Benchmark for PuP2O7 (Pa-3)

### Density
| source | value | notes |
|---|---|---|
| lab | 4.37 g/cm³ | cubic |
| r2SCAN meta-GGA | 4.07 g/cm³ | calculated |
| r2SCAN+U | 4.03 g/cm³ | calculated |